Computed values

Within HSE06 + SOC, p-type carriers in potassium dawsonite (KAl(CO3)(OH)2) is found to have a max. power factor/τ (T = 300 K) of 6.9 ×10¹⁰ W/(m K² s), a max. power factor/τ (T = 600 K) of 10 ×10¹⁰ W/(m K² s) and a max. power factor/τ (T = 900 K) of 9.9 ×10¹⁰ W/(m K² s).

C15 ZrMo2 in Fd-3m was studied in r²SCAN, where its phonon energy ħω below which 50% of the resistivity ρ(77 K) arises equals 19 meV.

Electrons in Ag5VS4F2 in Amm2 was studied in r2SCAN + SOC (remark: The undoped crystal's own electrons and holes change the coefficient by 10 μV/K or more up to 10¹⁹ per cm³ at 600 K and up to 10²⁰ at 900 K, and the second set's often at heavier doping and lower temperature too. Those values, of which some even have their sign reversed, hang on the gap, and on giving electrons and holes the same relaxation time. r2SCAN usually makes a gap too narrow. HSE06 gives these bands a gap of 1.10 eV), where its S (900 K, doping 1e+18 cm⁻³) equals 12 uV/K, its S (900 K, doping 1e+19 cm⁻³) equals -63 uV/K, its S (900 K, doping 1e+20 cm⁻³) equals -240 uV/K and its S (900 K, doping 1e+21 cm⁻³) equals -119 uV/K.

Within r²SCAN, YZn5 in P6/mmm is found to have an electron-phonon coupling parameter λep of 0.40, a partial λ of the lowest three phonon branches relative to λ_tot of 35 %, a SC transition temperature (Tc) of 0.22 K, an anisotropic superconducting transition temperature of 0.25 K, a Tc (McMillan) of 0.25 K and a superconducting transition temperature from the Allen–Dynes formula of 0.25 K.

Within HSE, Cs2Se3 in Cmc21 is found to have an electronic dielectric constant of 4.34, a refractive index n of 2.08, a n_max − n_min of 0.400, a below-bandgap Fresnel reflectance of 0.124 and an electronic part of the polarisability (αel) of 23.3 Å³ per formula unit.

Within r2SCAN + SOC, Sb2O5 in C2/c (remark: The undoped crystal's own electrons and holes change the coefficient by 10 μV/K or more up to 10¹⁸ per cm³ at 900 K, and the second set's often at heavier doping and lower temperature too. Those values hang on the gap, and on giving electrons and holes the same relaxation time. r2SCAN usually makes a gap too narrow. HSE06 gives these bands a gap of 2.34 eV) is found to have an intrinsic Seebeck coefficient at 900 K with DOS scattering of -685 uV/K.

Within r2SCAN + SOC, free carriers (electrons) in C16H20FeN14S2 in P-1 (remark: The electrons are so heavy that they may hop rather than move in bands, which the calculation assumes) is found to have a S (600 K, doping 1e+18 cm⁻³) of -761 uV/K, a S (600 K, doping 1e+19 cm⁻³) of -563 uV/K, a S (600 K, doping 1e+20 cm⁻³) of -364 uV/K and a S (600 K, doping 1e+21 cm⁻³) of -162 uV/K.

Within r²SCAN, Sn2ClF3 in P213 is found to have a one-dimensional r.m.s. amplitude of vibration of tin atoms at 0 K of 0.047 Å, a one-dimensional r.m.s. amplitude of vibration of chlorine atoms at 0 K of 0.073 Å and a one-dimensional r.m.s. amplitude of vibration of fluorine atoms at 0 K of 0.070 Å.

Y2SiO5 in Pnma was studied in r²SCAN, where its RMS atomic displacement (Y, a axis, 298 K) equals 0.067 Å, its Y rms displacement from equilibrium along b, ⟨u_b²⟩^(1/2), at 298 K equals 0.057 Å, its r.m.s. amplitude of thermal vibration of Y along the c-axis at T = 298 K equals 0.068 Å, its RMS atomic displacement (Si, a axis, 298 K) equals 0.056 Å, its Si rms displacement from equilibrium along b, ⟨u_b²⟩^(1/2), at 298 K equals 0.112 Å and its r.m.s. amplitude of thermal vibration of Si along the c-axis at T = 298 K equals 0.056 Å.

P-type carriers in Ba2SnSe2S2 in P21/m was studied in HSE06 + SOC, where its S (900 K, doping 1e+18 cm⁻³) equals 628 uV/K, its S (900 K, doping 1e+19 cm⁻³) equals 430 uV/K, its S (900 K, doping 1e+20 cm⁻³) equals 238 uV/K and its S (900 K, doping 1e+21 cm⁻³) equals 76 uV/K.

Free carriers (electrons) in Ba3SnO4 in Pmn21 was studied in r2SCAN + SOC, where its S (900 K, doping 1e+18 cm⁻³) equals -719 uV/K, its S (900 K, doping 1e+19 cm⁻³) equals -521 uV/K, its S (900 K, doping 1e+20 cm⁻³) equals -326 uV/K and its S (900 K, doping 1e+21 cm⁻³) equals -144 uV/K.

ordered Sn0.875Ge0.125O2 in Immm (absolute temperature 600 K) was studied in r²SCAN, where its lattice thermal conductivity κL equals 12 W/m·K, its κL (isotopically pure) equals 12 W/m·K, its lattice thermal conductivity of a polycrystal with 100 nm grains equals 8.4 W/m·K, its lattice thermal diffusivity equals 3.7 mm²/s, its volumetric heat capacity at constant volume equals 3.23 MJ/(m³ K) and its heat-capacity-weighted anharmonic phonon linewidth as a percentage of frequency equals 2.1.

P-type carriers in RbLiCrO4 in P31c was studied in r2SCAN + SOC, where its S (600 K, doping 1e+18 cm⁻³) equals 823 uV/K, its S (600 K, doping 1e+19 cm⁻³) equals 625 uV/K, its S (600 K, doping 1e+20 cm⁻³) equals 426 uV/K and its S (600 K, doping 1e+21 cm⁻³) equals 229 uV/K.

CaAu2SnSe4 in I222 was studied in r2SCAN + SOC, where its intrinsic carrier density at 600 K equals 1.5e+14 per cm³ and its intrinsic carrier density at 900 K equals 2.6e+16 per cm³.

Within r²SCAN, YAg in Pm-3m is found to have a phonon energy ħω below which 50% of the resistivity ρ(77 K) arises of 7.1 meV.

Free carriers (electrons) in CaSO4·2H2O gypsum was studied in HSE06 + SOC, where its S (600 K, doping 1e+18 cm⁻³) equals -503 uV/K, its S (600 K, doping 1e+19 cm⁻³) equals -308 uV/K and its S (600 K, doping 1e+20 cm⁻³) equals -131 uV/K.

Within HSE06 + SOC, free carriers (electrons) in Y3Ag3TiS8 in R-3m is found to have a max. power factor/τ (T = 300 K) of 23 ×10¹⁰ W/(m K² s), a max. power factor/τ (T = 600 K) of 30 ×10¹⁰ W/(m K² s) and a max. power factor/τ (T = 900 K) of 31 ×10¹⁰ W/(m K² s).

Within r2SCAN + SOC, electrons in Mg2SnSiP4 in I-4 is found to have a S (900 K, doping 1e+18 cm⁻³) of -664 uV/K, a S (900 K, doping 1e+19 cm⁻³) of -466 uV/K, a S (900 K, doping 1e+20 cm⁻³) of -274 uV/K and a S (900 K, doping 1e+21 cm⁻³) of -124 uV/K.

Pd3P2S8 in P-3m1 was studied in r2SCAN+rVV10 and r2SCAN, where its frequency of the strongest IR mode equals 711 cm^-1, its maximum IR mode intensity equals 2146 km/mol, its combined IR intensity of all vibrational modes equals 2944 km/mol and its highest infrared-active longitudinal optical mode frequency equals 749 cm^-1.

Within r²SCAN, KMgP in P4/nmm (absolute temperature 600 K) is found to have a lattice thermal conductivity κL of 2.2 W/m·K, a κL (isotopically pure) of 2.3 W/m·K, a lattice thermal conductivity of a polycrystal with 100 nm grains of 1.9 W/m·K, a lattice thermal diffusivity of 1.4 mm²/s, a volumetric heat capacity at constant volume of 1.63 MJ/(m³ K) and a heat-capacity-weighted anharmonic phonon linewidth as a percentage of frequency of 3.3.

Electrons in La3CuSiS7 in P63 was studied in HSE06 + SOC, where its max. power factor/τ (T = 300 K) equals 6.8 ×10¹⁰ W/(m K² s), its max. power factor/τ (T = 600 K) equals 13 ×10¹⁰ W/(m K² s) and its max. power factor/τ (T = 900 K) equals 17 ×10¹⁰ W/(m K² s).

Within HSE06 + SOC, p-type carriers in Y2Ge2O7 in C2/m is found to have a S (300 K, doping 1e+18 cm⁻³) of 693 uV/K, a S (300 K, doping 1e+19 cm⁻³) of 495 uV/K, a S (300 K, doping 1e+20 cm⁻³) of 301 uV/K and a S (300 K, doping 1e+21 cm⁻³) of 134 uV/K.

La3YFe4O12 in Pm was studied in r2SCAN+U and HSE06, where its electronic dielectric constant equals 5.18, its vibrational part of the static dielectric constant equals 24.4, its refractive index n equals 2.28, its n_max − n_min equals 0.027, its below-bandgap Fresnel reflectance equals 0.152 and its electronic part of the polarisability (αel) equals 33.4 Å³ per formula unit.

Within r2SCAN + SOC, free carriers (electrons) in calcium-intercalated graphite (CaC6) (remark: The undoped crystal's own electrons and holes change the coefficient by 10 μV/K or more up to 10²⁰ per cm³ at 300 K, up to 10²¹ at 600 K and up to 10²¹ at 900 K, and the second set's often at heavier doping and lower temperature too. Those values hang on the overlap, and on giving electrons and holes the same relaxation time. r2SCAN can close a real gap. HSE06 gives these bands no gap) is found to have a S (300 K, doping 1e+18 cm⁻³) of -2 uV/K, a S (300 K, doping 1e+19 cm⁻³) of -2 uV/K, a S (300 K, doping 1e+20 cm⁻³) of -2 uV/K and a S (300 K, doping 1e+21 cm⁻³) of -1 uV/K.

GaAlO3 in Pna21 (absolute temperature 600 K) was studied in r²SCAN, where its phonon thermal conductivity along the a axis equals 3.0 W/m·K, its lattice contribution to the b-axis thermal conductivity equals 2.5 W/m·K and its lattice thermal conductivity κl in the c direction equals 2.6 W/m·K.

CuIn5Se4S4 in P-42m was studied in HSE06 + SOC, where its thermoelectric power of the undoped crystal at 900 K equals -670 uV/K.

Within r²SCAN, monoclinic CuNb2O6 (absolute temperature 600 K) is found to have a frequency ω at which the normalized cumulative κL reaches 50% of 62 cm^-1 and a frequency ω at which the normalized cumulative κL reaches 90% of 267 cm^-1.

Within PBEsol + SOC, Hf4AlSnC2 in P-6m2 is found to have a maximum phonon energy of 79 meV.

Within r2SCAN+rVV10, CrZr3S8 in R-3m (absolute temperature 600 K) is found to have a median velocity of phonons carrying heat along the worst-conducting direction of 2.1 km/s and a median relaxation time of heat-carrying phonons along the lowest-κ direction of 11 ps.

Sc3ZrO6 in P21/m was studied in r²SCAN, where its phonon free energy at 50 K equals 68 meV per atom, its phonon free energy at 100 K equals 67 meV per atom, its phonon free energy at 200 K equals 61 meV per atom, its phonon free energy at 298 K equals 47 meV per atom, its phonon free energy at 600 K equals -30 meV per atom and its phonon free energy at 1000 K equals -188 meV per atom.

Within r²SCAN, La2Ag2Ti3O10 in I4/mmm is found to have a pressure coefficient of the highest-frequency mode of 6.2 cm-1/GPa, a Grüneisen parameter of the highest-frequency mode of 0.97, a smallest Gruneisen parameter of phonon modes at 50 cm-1 and above of 0.34 and a modulus of volume elasticity of 135 GPa.

weberite-type Y3TaO7 in C2221 was studied in r²SCAN (remark: signs depend on the cell's orientation), where its r41 equals 0.72 pm/V, its r63 equals -0.59 pm/V and its r52 equals -0.02 pm/V.